O-vacancy defect near the interface between GeO2 and Ge(001), 2-coordinated site (all Ge) in amorphous GeO2, 0.4 Å away from interface 1 | HISS (remark: one site in one model; one charge is only metastable; not converged with the cell's size; the same calculation in HSE06 missed its lab check) | thermodynamic transition level ε(+2/+1) relative to the Ge valence band maximum -0.08 eV | thermodynamic transition level ε(+2/0) relative to the Ge valence band maximum -0.14 eV